compound; symmetry; functional; remark; enthalpy of formation [eV per atom]
AgCu2PS4; Pmn21; DFT (r2SCAN); -; -0.35
monoclinic Ba3CaZn4Sn4; No. 12; SevenNet-l3i5 (machine-learned potential); -; -0.53
TiV6Mn2; C2/m; r2SCAN+rVV10; -; -0.10
IrNi6Ag5; Immm; optPBE-vdW; doubtful: it includes the strain energy of another functional's geometry; 0.28
rhombohedral Ir4Sb4Te3S; No. 146; hybrid DFT (HSE06); -; -0.60
tetragonal LaPd4AlIn; No. 119; hybrid DFT (HSE06); doubtful: it includes the strain energy of another functional's geometry; -0.94
BaPbAlBiO6; F-43m; DFT (r2SCAN); -; -2.04
rhombohedral Tl2ZrBr6; No. 148; rVV10; -; -1.47
orthorhombic Ni2Al; No. 62; mBEEF; -; -0.59
hexagonal VIr3; No. 194; PET-OMat-S (machine-learned potential); -; -0.52
tetragonal Mg5Sc4; No. 139; hybrid DFT (HSE06); doubtful: it includes the strain energy of another functional's geometry; -0.04
orthorhombic MgIrP; No. 62; DFT (r2SCAN); -; -0.69
hexagonal ZrCu3; No. 194; SevenNet-l3i5 (machine-learned potential); -; -0.08
hexagonal Na3Ba3AsSb2; No. 189; optB86b-vdW; doubtful: it includes the strain energy of another functional's geometry; -0.90
monoclinic In3AsS3; No. 8; DFT (PBEsol); -; -0.42
triclinic Mg2Ag3PdAl4; No. 1; SOGGA; -; -0.24
tetragonal Au2In2BiSb; No. 115; hybrid DFT (HSE06); doubtful: it includes the strain energy of another functional's geometry; -0.10
tetragonal TaO2; No. 88; hybrid DFT (HSE06); doubtful: it includes the strain energy of another functional's geometry; -2.73
monoclinic In3GaSe4; No. 6; SevenNet-0+D3(BJ) (machine-learned potential); -; -0.51
monoclinic Pd3Au7; No. 12; MACE-MPA-0 (machine-learned potential); -; -0.08
tetragonal Ta5Mo4Pt; No. 123; PET-OMAD-S (machine-learned potential); -; -0.27
monoclinic Mg2NbN3; No. 15; MS1; -; -1.10
tetragonal MoGeSi; No. 123; TM; doubtful: it includes the strain energy of another functional's geometry; -0.49
monoclinic CuCd2GaTe3S; No. 8; PET-OMat-S (machine-learned potential); -; -0.39
orthorhombic CdHg3Se4; No. 31; DFT (PBEsol); -; -0.28
monoclinic Ag7AuGa2Sb; No. 8; DFT (LDA); -; -0.02
hexagonal SrMgSi4; No. 191; PET-MAD-S 1.6 (machine-learned potential); -; -0.05
orthorhombic LaPtGe2; No. 63; DFT (PBEsol); -; -0.98
NaAg3ZrSe2S2; Cmm2; hybrid DFT (HSE06); -; -0.88
monoclinic ZrMoTe4; No. 8; DFT (LDA); doubtful: it includes the strain energy of another functional's geometry; -0.46
monoclinic Y2Cu2Ga; No. 15; rMS-RPBEl; doubtful: it includes the strain energy of another functional's geometry; -0.43
rhombohedral Y4Ag2InGa; No. 166; PET-OMAD-S (machine-learned potential); -; -0.48